Calculated properties

r2SCAN+rVV10//rev-vdW-DF2 predicts that the reaction Rh(acac)(CO)2* → Rh(acac)(CO)* + CO* on Rh(111) precovered with 5.7 NH per nm² (1.57 nm² cell, acac: acetylacetonate) (remark: the same calculation in rev-vdW-DF2 missed its lab check on clean surfaces' barriers; the slab's lower magnetic state isn't used) has an activation energy from the adsorbed reactant of 0.31 eV, a transition-state energy referenced to the vapor-phase reactant of -2.63 eV and a transition-state energy relative to that on the clean surface, both referenced to the gas phase of 1.08 eV.
transition-state theory on RPBE with r2SCAN+rVV10's prefactor predicts that a single Ir adatom at a B step (with a triangular microfacet), with Cu in every second site of its edge, of Ir(111) (remark: the same calculation in r2SCAN+rVV10 missed its lab check on barriers; the adatom is metastable, as it's lower once it enters or rearranges the surface; the added element's arrangement is assumed; the prefactor is assumed, and may be tenfold off) has an interlayer mass-transport rate per path, exchange mechanism, downward, at 25 °C of 5300 s⁻¹, an interlayer mass-transport rate per path, exchange mechanism, downward, at 100 °C of 290000 s⁻¹, an interlayer mass-transport rate per path, exchange mechanism, downward, at 250 °C of 2.8e+07 s⁻¹ and an interlayer mass-transport rate per path, exchange mechanism, downward, at 400 °C of 3.6e+08 s⁻¹.
DFT-HSE06 gives Cu on Ta's site in B-Ta2O5 (C2/c) a Cu–O nearest-neighbour bond length for charge +4 of 1.88 Å, a distance of the Cu atom from the lattice site, charge +4 of 0.53 Å, a Cu–O nearest-neighbour bond length for charge +3 of 1.89 Å, a distance of the Cu atom from the lattice site, charge +3 of 0.51 Å, a Cu–O nearest-neighbour bond length for charge +2 of 1.89 Å and a distance of the Cu atom from the lattice site, charge +2 of 0.51 Å.
PBEsol on r2SCAN geometries predicts that Mo migration by the vacancy mechanism in CoSi2 (Fm-3m) (on Co's site, paired with a vacancy of Co) (remark: not checked against measurements; a structure wasn't relaxed in its final electronic state; an upper bound; activation energies built on it missed their lab check) has an E_m (3D) of 2.44 eV and a maximum saddle-point energy of the dopant-moving jumps, with the lowest dopant–vacancy pair as zero of 1.28 eV.
DFT-HSE06 predicts that Ga_Hf in ordered Hf0.5Zr0.5O2 (Pc, no. 7) (polar orthorhombic phase, Hf and Zr in alternate (001) planes, charge -2, spin 1/2, about C1 symmetry, nucleus: O with 2 Zr at 2.11 to 2.17 Å, 1 Hf at 2.18 Å and 1 Ga at 2.28 Å, 2.28 Å from the atom with the most spin) (remark: this charge is never the stable one) has an a_iso(¹⁷O) of -84.1 MHz, an axial component of the ¹⁷O hyperfine tensor, (A∥ − A_iso)/2 of -5.68 MHz, a C_Q(¹⁷O) of 0.73 MHz, an asymmetry parameter η of 0.75, a ∫(ρ↑ − ρ↓) dV over the atom's Voronoi cell of 0.057 electrons and a s-projected spin magnetization within the atom's PAW sphere of 0.009 electrons.
BEEF-vdW on rescaled rev-vdW-DF2 geometries gives the CoAl(110) slab with one Cl atom substituted at the Al site 2.1 Å below its Al/Co-terminated surface (remark: the same calculation in rev-vdW-DF2 missed its lab check on pure metals) a Cl_Al defect formation energy with chemical potentials fixed by gas-phase HCl minus ½ H2 for Cl and the elemental solid for Al of 4.93 eV and a segregation energy ΔE_seg referenced to a like site 4.1 Å beneath the surface (negative values favour this site) of -0.80 eV.
RPBE//rev-vdW-DF2 gives the reaction 2 RuAl(s) + Al(CH3)3(g) → Ru2Al3(s) + 3/4 C(s) + 9/4 CH4(g) (remark: this method missed its lab check, putting depositions too far uphill) a reaction energy without zero-point or thermal corrections of -1.98 eV, a Gibbs free energy change at 200 °C for gaseous reactants and products each at 1 bar of -2.27 eV, a Gibbs free energy change at 300 °C for gaseous reactants and products each at 1 bar of -2.34 eV and a Gibbs free energy change at 400 °C for gaseous reactants and products each at 1 bar of -2.40 eV.
RPBE//rev-vdW-DF2 predicts that SiHCl3* dissociation to SiHCl2* + Cl* on Si-terminated PtSi(011) (cell axes ordered b < a < c) (remark: the saddle is mainly another motion than the bond's breaking; the reactant is unbound in this method, so this means little) has an activation energy from the adsorbed reactant of 0.69 eV.
DFT-PBEsol gives monoclinic P21/c Hf0.25Zr0.75O2 with 12.5% cation-site Y doping and 3.12% of O sites vacant for charge compensation (fully relaxed Zr21Hf7Y4O62 supercell, one special quasi-random structure) an ε_r^S (static, mean) of 19.6, a lowest principal clamped static permittivity ε^S of 16.9, an intermediate principal value of the clamped static dielectric tensor of 20.0 and a largest principal static ε_r at constant strain of 21.8.
PBE0-D3(BJ) on r2SCAN+rVV10 geometries gives one CH4 molecule in amorphous SiO2 of ordinary density, built by bond switching (remark: not checked against measurements; the glass is a bond-switching model) an energy of solution at the energetically preferred site (w.r.t. the free gas, negative means bound, median of 5 model cells) of -0.31 eV.
scalar-relativistic ωB97M-V predicts that a single gas-phase pair of neutral F and Pb atoms (lowest-lying state found, central collision (b = 0), energy in the centre-of-mass frame) (remark: not checked against measurements) has a minimum internuclear distance at a collision energy of 300 eV of 0.745 Å, a minimum internuclear distance at a collision energy of 1000 eV of 0.524 Å and a minimum internuclear distance at a collision energy of 3000 eV of 0.3551 Å.
DFT (LDA) gives wurtzite GaN with Ca on 8.33% of the cation sites and Ta on 4.17% of the cation sites (stress-free, one quasi-random Ga42Ca4Ta2N48 cell, uniform polarization reversal through the layered hexagonal structure) (remark: not checked against measurements) a ferroelectric switching barrier of 362.8 meV per formula unit, a total energy change on polarization reversal with the dopant configuration frozen of 3.8 meV per formula unit and a P_sp (half the switching charge along c) of 129.1 μC/cm2.
PBE0-D3(BJ)//ωB97X-D3(BJ) gives the La(SH)2⁺ + SH + 2e⁻ channel in electron ionization of gas-phase La(SH)3 (remark: not checked against measurements) a thermochemical reaction threshold ΔE(0 K) of 9.62 eV.
DFT-r2SCAN gives a Ga atom (bonded to 5 O; 3.87 Å from the defect) at an O vacancy (charge 0; the missing O was bonded to 3 Ga; nearest metals Ga at 1.7 Å, Ga at 1.9 Å, Ga at 3.1 Å, Ga at 3.2 Å and Ga at 3.7 Å) in amorphous Ga2O3 (remark: such values missed their lab check; a learned potential made the glass; includes a lasting rearrangement of the glass) a ⁷¹Ga C_Q of -20.4 MHz and an electric field gradient asymmetry parameter of 0.53.
DFT-r2SCAN gives a Ga atom (bonded to 4 O; 3.73 Å from the defect) at an O vacancy holding one H (charge +1; as H on metal; the missing O was bonded to 3 Ga; nearest metals Ga at 1.8 Å, Ga at 1.8 Å, Ga at 2.2 Å, Ga at 3.5 Å and Ga at 3.9 Å) in amorphous indium-gallium oxide (1:5 In:Ga) (remark: not checked against measurements; a learned potential made the glass; without the cell's charged background, about 0.2 eV higher per unit of positive charge; with the core hole its sign may differ) a Ga 1s binding energy shift in the initial-state approximation, relative to the Ga mean in the pristine film of -0.19 eV and an initial-state Ga 1s core-level binding energy shift relative to the same atom in the defect-free structure of 0.13 eV.
B2GP-PLYP-D3(BJ)//ωB97X-D3(BJ) gives the gas-phase dissociative electron attachment e⁻ + Ni(CO)3(py) → Ni(CO)2(py)⁻ + CO (py: pyridine) (remark: not checked against measurements) a thermochemical reaction threshold ΔE(0 K) of 0.96 eV.
ωB97X-D3(BJ) gives gaseous YHCl2 (name: dichlorohydridoyttrium) a Hirshfeld charge of the yttrium atom of 0.86 e, a Hirshfeld charge of the hydrogen atom of -0.25 e and a Hirshfeld charge on each Cl atom of -0.30 e.
PBEsol (partly with r2SCAN force constants) + T-matrix and Boltzmann transport gives Cu_Al in AlAs (q = -2, defect density 1×10²⁰ cm⁻³, RTA at 300 K, without phonon-carrier scattering) (remark: the same calculation in r2SCAN missed its lab check on dopants that give free carriers; the defect's scattering is probably a little low) a frequency at which the cumulative κ_L reaches 50% of its total of 1.5 THz and a phonon mean-free-path threshold below which 50% of heat conduction occurs of 380 nm.
DFT-r2SCAN gives an O atom (bonded to 2 In and 1 Zn; to 2 In and 2 Zn without the defect; 3.03 Å from the defect) at an O vacancy holding one H (charge -1; as H on metal; the missing O was bonded to 1 In, 1 Ga and 2 Zn; nearest metals Zn at 1.8 Å, In at 2.0 Å, Ga at 2.2 Å, Zn at 2.3 Å and In at 3.4 Å) in amorphous InGaZnO4 generated with a cooling rate of 270 K/ps (remark: not checked against measurements; a learned potential made the glass; it may ionize in a larger cell; metals trap two of the electrons, and in HSE06 such forms are almost never as stable as charge +1; includes a lasting rearrangement of the glass; without the cell's charged background, about 0.2 eV higher per unit of positive charge; with the core hole its sign may differ) an O 1s binding energy shift in the initial-state approximation, relative to the O mean in the pristine film of -0.93 eV and an initial-state O 1s core-level binding energy shift relative to the same atom in the defect-free structure of -0.55 eV.
r2SCAN-D4//ωB97X-D3(BJ) predicts that the Sn(NH2)2⁻ + Cl dissociation channel of electron attachment to an isolated SnCl(NH2)2 molecule (remark: not checked against measurements) has a thermochemical reaction threshold ΔE(0 K) of 2.10 eV.
RPBE gives the Σ3 (552)/(112)[1-10] asymmetric tilt grain boundary in CsCl-type RuAl (remark: not checked against measurements) an interfacial work of separation of 3.34 J m-2.
r2SCAN+rVV10 predicts that polar o-HfO2 with 3.12% of the cations replaced by Ca and 1.56% of the O sites left vacant as compensation ((111)-oriented film at +3% epitaxial strain, biaxial, one Hf31CaO63 special quasirandom structure, uniform switching in which polar layers become spacers and vice versa) (remark: not checked against measurements) has a total energy change on polarization reversal with the dopant configuration frozen of 7.5 meV per formula unit, a P_sp (half the switching charge along c) of 41.6 μC/cm2 and a spontaneous polarization in the film thickness direction of 23.4 μC/cm2.
ωB97X-D3(BJ) gives gaseous TiCpBr3⁻ (doublet, anion of: tribromo(cyclopentadienyl)titanium) a zero-point energy of 2.383 eV.
PBE0-D3(BJ)//ωB97X-D3(BJ) gives the gas-phase dissociative electron attachment e⁻ + SF4Cl → SF4 + Cl⁻ (remark: not checked against measurements) a thermochemical reaction threshold ΔE(0 K) of -3.10 eV.
r2SCAN + SOC + Boltzmann transport with a constant mean free path gives Ga5Ta6 (P63/mmc, no. 194) (r2SCAN-optimized geometry) (remark: the same calculation in r2SCAN missed its lab check) an ordinary Hall coefficient for B ∥ a and ω_cτ ≪ 1 at 295 K (R_H < 0 for electrons) of 5.77 ×10⁻¹⁰ m³/C, a low-field ordinary R_H (295 K, H ∥ c) of 7.86 ×10⁻¹⁰ m³/C and an ordinary R_H at 295 K (low-field limit, directional average, negative if electron-like) of 6.47 ×10⁻¹⁰ m³/C.
LAK with a full core hole on r2SCAN geometries predicts that an O atom (of a hydroxyl; neighbours Zn at 2.09 Å (which has 4 O), In at 2.32 Å (6 O), In at 2.39 Å (5 O); H at 0.968 Å; 0.97 Å from the defect) at interstitial H (charge +1; as a hydroxyl; nearest metals Zn at 2.6 Å, In at 2.7 Å, In at 2.7 Å, In at 2.9 Å and Zn at 2.9 Å) in a-InGaZnO (In:Ga:Zn = 5:1:6) (broadening of 1 eV, energy axis shifted so the ZnO peak matches experiment) (remark: not checked against measurements; a learned potential made the glass) has an oxygen K-edge photoabsorption cross section at peak 1 of 3 of 1.32 Mb, a cross section at the 2nd of 3 maxima in the O K-edge NEXAFS of 0.76 Mb and an absolute height of the 3rd of 3 oxygen K-edge absorption peaks of 0.70 Mb.
DFT-HSE06 gives Fe_Zr in baddeleyite (ZrO2) (charge +2, spin 3, about C1 symmetry, nucleus: O with 1 Fe at 1.80 Å and 2 Zr at 2.18 to 2.21 Å, 1.8 Å from the atom with the most spin) an a_iso(¹⁷O) of -4.86 MHz, an axial component of the ¹⁷O hyperfine tensor, (A∥ − A_iso)/2 of -3.40 MHz, a C_Q(¹⁷O) of -4.95 MHz, an asymmetry parameter η of 0.24, a ∫(ρ↑ − ρ↓) dV over the atom's Voronoi cell of 0.131 electrons and a s-projected spin magnetization within the atom's PAW sphere of 0.004 electrons.
ωB97M-V/SMD//B3LYP-D4 gives the second transition state in the aqueous cleavage of the Si-C bond of Si(OH)3-CH3 (a cluster model of a low-k organosilicate) by NH2O⁻ (3 further explicit waters, etchant at 1 mol/L, associative path; at this point: Si-C breaks and H transfer) a Wiberg bond order (WBO) of the silicon–carbon bond to the leaving group of 0.21, an IAO atomic charge at the Si centre of 1.86 e and a leaving C atom charge (IAO) of -1.02 e.
LAK on r2SCAN geometries gives a Ga atom (with a share of the trapped electrons; neighbours O at 1.84, 1.90 and 1.96 Å; nearest metal In at 2.68 Å; 4.01 Å from the defect) at interstitial H (charge -1; as a hydroxyl; nearest metals In at 2.5 Å, Ga at 2.5 Å, In at 2.6 Å, In at 2.6 Å and In at 2.9 Å) in amorphous indium-gallium oxide (2:1 In:Ga) (remark: such values missed their lab check; a learned potential made the glass; it may ionize in a larger cell; metals trap two of the electrons, and in HSE06 such forms are almost never as stable as charge +1; includes a lasting rearrangement of the glass; the sign means little, as η is near 1) a ⁷¹Ga C_Q of -17.6 MHz and an electric field gradient asymmetry parameter of 0.80.
HSE06-D3(BJ)//r2SCAN+rVV10 gives the reaction AsH2C(CH3)3(g) → AsHC(CH3)3* + H* (dissociative adsorption) at the two atoms of one dimer (bare Ge and bare Ge) on clean Ge(001)-2×1 (2.56 nm² cell) (remark: r2SCAN+rVV10 missed its lab check on barriers) an E_a (relative to the adsorbed state) of 0.81 eV, an energy of the transition state above the separated reactants of -0.68 eV and a reverse reaction barrier of 1.36 eV.
scalar-relativistic Hartree-Fock predicts that an isolated pair of neutral Kr and Mo atoms (lowest electronic state found, spin-unrestricted) (remark: unlike r2SCAN's) has a twice the total spin projection (2S_z) at 0.3 Å of 0.00, a twice the total spin projection (2S_z) at 1.1 Å of 4, a twice the total spin projection (2S_z) at 1.2 Å of 4, a twice the total spin projection (2S_z) at 1.3 Å of 4, a twice the total spin projection (2S_z) at 1.8 Å of 6 and a twice the total spin projection (2S_z) at 2 Å of 6.
rev-vdW-DF2 predicts that the band of the bend of NH bonded to two Si (the 2nd highest in wavenumber of 3 such; one mode per cell) at the reacting site after the step N-H* + SiMe2(NMe2)2 → N-SiMe2(NMe2)* + HNMe2 on β-Si3N4(0001) with 6.0 NH2 and 6.0 NH per nm² (1.5 nm² cell) (remark: such values missed their lab check in r2SCAN+rVV10; the product may have lower forms) has a harmonic normal-mode frequency of 1189 1/cm.